r²SCAN+rVV10 on rev-vdW-DF2 geometries gives an ordered monolayer of the amine C4H11N (R-NH2 → RNH2*, R = butyl) on adsorbate-free Ag(111) surface (4.63 molecules per nm², 1 per cell) (remark: this kind of calculation missed its lab check; such changes were mostly too negative) a work function difference (coated minus uncoated) of -2.39 eV.
optB88-vdW on rev-vdW-DF2 geometries predicts that an ordered monolayer of the carboxylic acid C5H10O2 (R-COOH → RCOO* + H*, R = butyl, H* on a surface anion) on pristine (110) surface of rutile SnO2 (2.33 molecules per nm², 1 per cell) (remark: this kind of calculation missed its lab check; sensitive to the slab's thickness; such changes were mostly too negative) has a coating-induced work function change Δφ from the vacuum level shift under flat-band conditions of -1.92 eV.
r²SCAN+rVV10 on rev-vdW-DF2 geometries predicts that an ordered monolayer of the aminosilane C14H16F17NSi (O-H* + R-SiMe2(NMe2) → O-SiMe2R* + HNMe2, R = 1H,1H,2H,2H-perfluorodecyl) on hydroxylated wurtzite ZnO(0001), with 5.6 bridging OH per nm² (2.22 molecules per nm², 2 per cell) (remark: this kind of calculation missed its lab check; the polar slab has an unscreened field; such changes were mostly too negative) has a coating-induced work function change Δφ from the vacuum level shift under flat-band conditions of 1.37 eV.
r²SCAN+rVV10 on rev-vdW-DF2 geometries gives an ordered monolayer of the phosphonic acid C4H11O3P (R-PO(OH)2 → RPO3H* + H*, R = butyl, H* on a surface anion) on pristine (10-10) face of GaN (4.06 molecules per nm², 2 per cell) (remark: this kind of calculation missed its lab check; such changes were mostly too negative; protons moved, so the layer isn't quite the equation's product) a coating-induced work function change Δφ from the vacuum level shift under flat-band conditions of 0.53 eV.
BEEF-vdW on rev-vdW-DF2 geometries predicts that an ordered monolayer of the thiol C7H8S (R-SH → RS* + ½ H2, R = benzyl) on adsorbate-free Ir(111) surface (5.24 molecules per nm², 2 per cell) (remark: this kind of calculation missed its lab check; such changes were mostly too negative) has a work function difference (coated minus uncoated) of -1.97 eV.
optB88-vdW on rev-vdW-DF2 geometries predicts that an ordered monolayer of the phosphonic acid C18H39O3P (R-PO(OH)2 → RPO3H* + ½ H2, R = octadecyl) on bare Al(111) (4.15 molecules per nm², 2 per cell) (remark: this kind of calculation missed its lab check; such changes were mostly too negative; noisy by about 0.05 eV; a thicker slab binds a little more weakly) has a work function difference (coated minus uncoated) of -1.71 eV.
r²SCAN+rVV10 on rev-vdW-DF2 geometries predicts that an ordered monolayer of the carboxylic acid C13H10O2 (R-COOH → RCOO* + ½ H2, R = biphenyl-4-yl) on bare Co(0001) (3.17 molecules per nm², 1 per cell) (remark: this kind of calculation missed its lab check; such changes were mostly too negative) has a work function difference (coated minus uncoated) of -1.41 eV.
rev-vdW-DF2 predicts that an ordered monolayer of the sulfonic acid C8H18O3S (R-SO3H → RSO3* + H*, R = octyl, H* on a surface anion) on clean β-Ga2O3(010) slab (1.46 molecules per nm², 1 per cell) (remark: this kind of calculation missed its lab check; such changes were mostly too negative) has a coating-induced work function change Δφ from the vacuum level shift under flat-band conditions of -0.74 eV.
r²SCAN+rVV10 on rev-vdW-DF2 geometries gives an ordered monolayer of the amine C4H11N (R-NH2 → RNH2*, R = butyl) on pristine (100) face of ZrN (3.18 molecules per nm², 1 per cell) (remark: this kind of calculation missed its lab check; such changes were mostly too negative) a work function difference (coated minus uncoated) of -1.24 eV.
BEEF-vdW on rev-vdW-DF2 geometries predicts that an ordered monolayer of the amine C18H39N (R-NH2 → RNH2*, R = octadecyl) on pristine (100) face of MgO (4.55 molecules per nm², 2 per cell) (remark: this kind of calculation missed its lab check; such changes were mostly too negative) has a coating-induced work function change Δφ from the vacuum level shift under flat-band conditions of -1.50 eV.
rev-vdW-DF2 predicts that an ordered monolayer of the carboxylic acid C7H5F9O2 (R-COOH → RCOO* + H*, R = 1H,1H,2H,2H-perfluorohexyl, H* on a surface anion) on pristine (10-10) face of AlN (2.59 molecules per nm², 2 per cell) (remark: this kind of calculation missed its lab check; such changes were mostly too negative) has a coating-induced work function change Δφ from the vacuum level shift under flat-band conditions of -0.12 eV.
optB88-vdW on rev-vdW-DF2 geometries gives an ordered monolayer of the sulfonic acid C12H26O3S (R-SO3H → RSO3* + H*, R = dodecyl, H* on a surface anion) on bare tetragonal SrTiO3(001), TiO2-ended (4.95 molecules per nm², 3 per cell) (remark: this kind of calculation missed its lab check; such changes were mostly too negative) a coating-induced work function change Δφ from the vacuum level shift under flat-band conditions of -0.21 eV.
BEEF-vdW on rev-vdW-DF2 geometries gives an ordered monolayer of the amine C18H39N (R-NH2 → RNH2*, R = octadecyl) on adsorbate-free Pt(111) surface (4.28 molecules per nm², 2 per cell) (remark: this kind of calculation missed its lab check; such changes were mostly too negative) a work function difference (coated minus uncoated) of -3.35 eV.
r²SCAN+rVV10 on rev-vdW-DF2 geometries gives an ordered monolayer of the alcohol C8H18O (R-OH → RO* + H*, R = octyl, H* on a surface anion) on pristine m-ZrO2(001) (2.48 molecules per nm², 2 per cell) (remark: this kind of calculation missed its lab check; such changes were mostly too negative; the surface may rebuild to a lower form) a coating-induced work function change Δφ from the vacuum level shift under flat-band conditions of -0.94 eV.
BEEF-vdW on rev-vdW-DF2 geometries gives an ordered monolayer of the silanetriol C10H7F17O3Si (O-H* + R-Si(OH)3 → O-Si(OH)2R* + H2O, R = 1H,1H,2H,2H-perfluorodecyl) on hydroxylated monoclinic HfO2(-111), with 2.3 terminal OH and 2.3 bridging OH per nm² (2.29 molecules per nm², 1 per cell) (remark: this kind of calculation missed its lab check; such changes were mostly too negative; the silanes aren't cross-linked; protons moved, so the layer isn't quite the equation's product; includes a rearrangement of the surface) a coating-induced work function change Δφ from the vacuum level shift under flat-band conditions of -0.23 eV.
BEEF-vdW on rev-vdW-DF2 geometries gives an ordered monolayer of the alkyne C14H26 (R-C≡CH → RCC* + ½ H2, R = dodecyl) on adsorbate-free Ta(110) surface (3.72 molecules per nm², 2 per cell) (remark: this kind of calculation missed its lab check; such changes were mostly too negative) a work function difference (coated minus uncoated) of -0.93 eV.